Relaxed structures from a DFT study of these cases:
- bis(cyclopentadienyl)cobalt adsorbed on a full inhibitor layer of butanethiol (bound by BuSH → C4H9S* + ½ H2; 5.7 per nm²) on bare Ru(0001)
- the reaction CoCp2 → C10H9Co* + H* (by C-H scission; CoCp2 = bis(cyclopentadienyl)cobalt) at a full inhibitor layer of butanethiol (bound by BuSH → C4H9S* + ½ H2; 5.7 per nm²) on bare Ru(0001)
- the reaction CoCp2 → Co(C5H5)* + C5H5* (CoCp2 = bis(cyclopentadienyl)cobalt) at a full inhibitor layer of butanethiol (bound by BuSH → C4H9S* + ½ H2; 5.7 per nm²) on bare Ru(0001)
- the reaction [C4H9S]* + CoCp2 → C5H5* + [C4H9S]Co(C5H5) (CoCp2 = bis(cyclopentadienyl)cobalt) at a full inhibitor layer of butanethiol (bound by BuSH → C4H9S* + ½ H2; 5.7 per nm²) on bare Ru(0001)
- bis(cyclopentadienyl)cobalt adsorbed on a full inhibitor layer of butanethiol (bound by BuSH → C4H9S* + ½ H2; 5.7 per nm²), less one molecule per cell, on bare Ru(0001)
- the reaction CoCp2 → C10H9Co* + H* (by C-H scission; CoCp2 = bis(cyclopentadienyl)cobalt) at a full inhibitor layer of butanethiol (bound by BuSH → C4H9S* + ½ H2; 5.7 per nm²), less one molecule per cell, on bare Ru(0001)
- the reaction CoCp2 → Co(C5H5)* + C5H5* (CoCp2 = bis(cyclopentadienyl)cobalt) at a full inhibitor layer of butanethiol (bound by BuSH → C4H9S* + ½ H2; 5.7 per nm²), less one molecule per cell, on bare Ru(0001)
- the reaction [C4H9S]* + CoCp2 → C5H5* + [C4H9S]Co(C5H5) (CoCp2 = bis(cyclopentadienyl)cobalt) at a full inhibitor layer of butanethiol (bound by BuSH → C4H9S* + ½ H2; 5.7 per nm²), less one molecule per cell, on bare Ru(0001)

They can include metastable forms and reference structures, such as a clean host or a free molecule. Learned potentials proposed many of the starting structures, and made any amorphous part.

A slab (C33H68Ru100S7), relaxed in r2SCAN+rVV10 with the first 50 atoms held:
208
Lattice="13.485 0 0 -6.7425 11.6784 0 0 0 30" pbc="T T F"
Ru 0 1.557 6
Ru 2.697 1.557 6
Ru 5.394 1.557 6
Ru 8.091 1.557 6
Ru 10.788 1.557 6
Ru -1.349 3.893 6
Ru 1.348 3.893 6
Ru 4.045 3.893 6
Ru 6.742 3.893 6
Ru 9.439 3.893 6
Ru -2.697 6.229 6
Ru 0 6.229 6
Ru 2.697 6.229 6
Ru 5.394 6.229 6
Ru 8.091 6.229 6
Ru -4.046 8.564 6
Ru -1.349 8.564 6
Ru 1.348 8.564 6
Ru 4.045 8.564 6
Ru 6.742 8.564 6
Ru -5.394 10.9 6
Ru -2.697 10.9 6
Ru 0 10.9 6
Ru 2.697 10.9 6
Ru 5.394 10.9 6
Ru 1.348 0.779 8.126
Ru 4.045 0.779 8.126
Ru 6.742 0.779 8.126
Ru 9.439 0.779 8.126
Ru 12.136 0.779 8.126
Ru 0 3.114 8.126
Ru 2.697 3.114 8.126
Ru 5.394 3.114 8.126
Ru 8.091 3.114 8.126
Ru 10.788 3.114 8.126
Ru -1.349 5.45 8.126
Ru 1.348 5.45 8.126
Ru 4.045 5.45 8.126
Ru 6.742 5.45 8.126
Ru 9.439 5.45 8.126
Ru -2.697 7.786 8.126
Ru 0 7.786 8.126
Ru 2.697 7.786 8.126
Ru 5.394 7.786 8.126
Ru 8.091 7.786 8.126
Ru -4.046 10.121 8.126
Ru -1.349 10.121 8.126
Ru 1.348 10.121 8.126
Ru 4.045 10.121 8.126
Ru 6.742 10.121 8.126
Ru 0.004 1.552 10.239
Ru 5.391 1.56 10.236
Ru -1.36 3.881 10.232
Ru 6.738 3.898 10.246
Ru -2.689 6.232 10.246
Ru -0.005 6.229 10.229
Ru 5.398 6.238 10.233
Ru 8.088 6.232 10.244
Ru -4.047 8.567 10.235
Ru 4.049 8.566 10.233
Ru -5.393 10.907 10.246
Ru -2.707 10.907 10.24
Ru 0.003 10.907 10.243
Ru 2.713 10.916 10.225
Ru 2.686 1.559 10.264
Ru 8.102 1.55 10.255
Ru 10.778 1.565 10.253
Ru 1.341 3.89 10.26
Ru 4.047 3.896 10.253
Ru 9.45 3.891 10.257
Ru 2.686 6.234 10.265
Ru -1.329 8.552 10.276
Ru 1.341 8.556 10.256
Ru 6.738 8.561 10.266
Ru 5.396 10.903 10.251
Ru 4.041 0.766 12.31
Ru 6.785 0.783 12.319
Ru 9.433 0.757 12.284
Ru 12.108 0.771 12.325
Ru 0.004 3.089 12.31
Ru 5.403 3.103 12.308
Ru 8.118 3.094 12.313
Ru 10.788 3.104 12.299
Ru 2.698 3.164 12.322
Ru -1.37 5.427 12.291
Ru 1.357 5.448 12.305
Ru 4.054 5.431 12.313
Ru 6.781 5.443 12.311
Ru 9.436 5.437 12.313
Ru -2.722 7.779 12.308
Ru 2.707 7.771 12.321
Ru 5.419 7.764 12.332
Ru 8.079 7.799 12.327
Ru -1.353 10.142 12.303
Ru 1.348 10.149 12.294
Ru 4.04 10.134 12.317
Ru 6.748 10.135 12.273
Ru -4.044 10.153 12.312
Ru 1.329 0.782 12.389
Ru -0.007 7.788 12.545
S 5.376 1.519 14.019
S -4.061 8.616 14.026
S 4.056 8.558 14.01
S 8.138 4.709 14.117
S -0.285 6.125 14.146
S 0.075 9.522 14.051
S 3.538 4.334 14.303
C -1.168 2.081 14.413
C 0.153 2.668 14.446
C 0.367 0.334 14.514
C 12.424 0.649 14.474
C 1.103 1.552 14.517
H 11.411 2.628 14.673
H -5.97 11.063 14.84
H 11.648 0.001 14.861
H 2.114 1.653 14.884
H 0.338 3.631 14.901
H 2.437 6.27 15.292
H 7.5 6.623 15.349
H 6.08 9.658 15.374
H -2.245 6.023 15.503
H -1.582 7.66 15.466
C 2.643 5.256 15.641
C 7.484 5.566 15.62
C -1.329 6.609 15.61
H 6.438 5.256 15.698
C 4.961 1.457 15.812
H 1.689 4.757 15.818
H 1.4 8.692 15.848
C 4.193 8.795 15.838
C 0.609 9.445 15.808
H 0.403 11.572 15.795
H 3.933 1.826 15.874
C -4.269 8.635 15.858
H 2.051 11.044 15.9
H 8.138 8.692 16.016
H 4.967 0.395 16.075
H 3.516 9.619 16.066
H -3.919 7.659 16.203
C 5.624 9.134 16.219
H -3.901 10.726 16.18
H 3.821 7.886 16.313
H 6.184 8.201 16.339
C 1.044 10.827 16.273
H 5.815 3.326 16.39
H -0.246 9.091 16.389
H -2.488 9.712 16.417
H 6.922 1.973 16.542
C -3.571 9.762 16.587
C 5.88 2.276 16.692
H 9.333 5.473 16.717
H 4.447 5.749 16.71
C 3.499 5.227 16.898
C 8.268 5.272 16.885
C -0.621 6.344 16.922
H 0.39 6.761 16.89
H 3.767 4.189 17.124
H 8.193 4.207 17.131
H -0.503 5.263 17.063
H 5.025 10.827 17.396
C 5.729 9.99 17.479
H 6.721 10.452 17.515
H 7.872 7.177 17.793
C 0.964 10.977 17.79
H 2.556 6.881 17.912
C 7.755 6.119 18.048
H -1.408 8.032 17.992
H 7.957 0.329 18.058
C 2.808 5.833 18.115
H -2.423 6.609 18.054
C -1.38 6.941 18.101
C -3.885 9.682 18.082
H -0.077 10.825 18.096
C 5.488 2.118 18.16
H 6.676 5.959 18.153
H -4.97 9.722 18.218
H 4.439 2.412 18.285
H 1.854 5.321 18.276
H 1.625 8.976 18.331
H 2.909 10.185 18.311
H 5.535 1.061 18.428
H 3.226 0.094 18.515
H -3.572 8.705 18.465
C 1.86 10.019 18.561
H 4.518 8.69 18.734
C 5.479 9.209 18.763
H -2.141 10.718 18.837
H 6.284 3.99 18.893
H 6.252 8.45 18.91
C -3.23 10.788 18.892
H 7.412 2.639 19.004
C 6.361 2.923 19.106
H 4.613 6.256 19.245
H 9.519 6.064 19.315
C 3.657 5.743 19.376
C 8.452 5.843 19.374
C -0.782 6.577 19.452
H 0.251 6.925 19.528
H 3.874 4.701 19.625
H -0.778 5.494 19.599
H 5.477 9.86 19.639
H 1.751 10.15 19.64
H 8.35 4.796 19.666
H -3.511 10.734 19.945
H 6.073 2.77 20.148
H 3.154 6.194 20.234
H 8.032 6.455 20.176
H -1.346 7.024 20.273

A molecule (C9CoH14S, net moment 1 μB), relaxed in r2SCAN+rVV10:
25
C9CoH14S
C 0.056 0.14 2.618
C -0.602 0.105 1.246
C -1.931 0.845 1.145
C -2.666 0.474 -0.129
S -1.603 0.583 -1.618
H 0.208 1.168 2.953
H -0.577 -0.362 3.353
H 1.025 -0.36 2.608
H -0.727 -0.933 0.916
H 0.145 0.707 0.607
H -2.55 0.594 2.014
H -1.747 1.924 1.176
H -3.524 1.127 -0.296
H -3.037 -0.552 -0.057
Co 0.297 -0.017 -0.878
C 1.937 0.578 -2
C 2.392 0.066 -0.767
C 1.954 -1.301 -0.655
C 1.221 -1.63 -1.809
C 1.163 -0.45 -2.629
H 2.085 1.579 -2.372
H 2.962 0.605 -0.026
H 2.132 -1.949 0.191
H 0.74 -2.572 -2.018
H 0.647 -0.365 -3.573
